DFT results

With r2SCAN+rVV10, we obtain for a capacitor at V = 0 (film: wurtzite Zn0.67Mg0.33O (0001), both electrodes: RuAl (001) with Al termination) (8 cation planes thick, ordered alloy with zigzag chains of the rarer cation, CsCl-type RuAl strained to fit the film, abrupt single-domain model, planes counted from the interface that the polarization points away from) (remark: not checked against measurements; the electrode is strained by up to 5.9%) an out-of-plane polar cation–anion displacement in cation layer 1 of 0.60 Å, an out-of-plane polar cation–anion displacement in cation layer 2 of 0.62 Å, an out-of-plane polar cation–anion displacement in cation layer 3 of 0.61 Å, an out-of-plane polar cation–anion displacement in cation layer 4 of 0.60 Å, an out-of-plane polar cation–anion displacement in cation layer 5 of 0.60 Å and an out-of-plane polar cation–anion displacement in cation layer 6 of 0.59 Å.
With r2SCAN+rVV10, we obtain for a shorted capacitor of wurtzite Al0.67Sc0.33N (0001) on Mo(110) and under Ru(0001) (8 cation planes thick, ordered alloy with zigzag chains of the rarer cation, bcc Mo and hcp Ru strained to fit the film, abrupt single-domain model, polarized toward the top interface, planes counted from the interface that the polarization points away from) (remark: not checked against measurements) an out-of-plane polar cation–anion displacement in cation layer 1 of 0.55 Å, an out-of-plane polar cation–anion displacement in cation layer 2 of 0.52 Å, an out-of-plane polar cation–anion displacement in cation layer 3 of 0.52 Å, an out-of-plane polar cation–anion displacement in cation layer 4 of 0.52 Å, an out-of-plane polar cation–anion displacement in cation layer 5 of 0.52 Å and an out-of-plane polar cation–anion displacement in cation layer 6 of 0.52 Å.